[DFT-r2SCAN] CuZnS₂ (P3m1): optical reflectivity at a wavelength of 589 nm = 4.366 %, n at 589 nm = 1.114, absorption index k at 589 nm = 0.436, n at 193 nm = 2.553, absorption index k at 193 nm = 1.601
[DFT-r2SCAN] BaTiP₂ (Cmcm): volume per atom = 24 Å³/atom
[DFT-HSE06] chalcopyrite magnesium germanium phosphide, at 1.5 GPa: volume per atom = 22 Å³/atom
[OFR2] RuIr₃ (Pm-3m): density of electronic states g(E) within roughly 0.2 eV on either side of the Fermi level = 0.945 states/eV per atom, mean magnitude of the group velocity on the Fermi surface = 6.607 10⁵ m/s
[DFT-HSE06] Ta3O8 (Pmma), -1.5% uniaxial strain along [010]: calculated VBM–CBM gap = 0.0 eV
[PET-OMat-S (machine-learned potential)] Cs2SnBrCl3I2 (Aem2): volume per atom = 41 Å³/atom
[DFT (LDA)] SnSeTe (C2/m), +1% biaxial strain in the (100) plane: calculated VBM–CBM gap = 0.0 eV
[DFT-PBEsol] Mg2Hf2SbAs (Cmcm), +0.5% biaxial strain in the (001) plane: density of electronic states g(E) within roughly 0.4 eV on either side of the Fermi level = 0.418 states/eV per atom, strain-induced change in total energy = 0.643 meV atom⁻¹, half-trace of the in-plane stress tensor (compression negative) = 0.993 GPa
[DFT-r2SCAN] Ir₄Ni₅ (I4/mmm): net magnetic moment μ = 0.4 μB/atom
[HSEsol] Ni₃Pd₃Ga₂ (Pmmm) (remark: doubtful): volume per atom = 13 Å³/atom
[PET-MAD-S 1.6 (machine-learned potential)] Hf₆NO (P-3), (0001) plane strained biaxially by +2%: volume per atom = 18 Å³/atom
[DFT-r2SCAN] Ca₂CuF₈ (C2/m), (010) plane strained biaxially by +2%: distance from calcium to the furthest atom in its first coordination sphere = 2.510 Å, ε_⊥ (normal to the (010) plane) = -0.913 %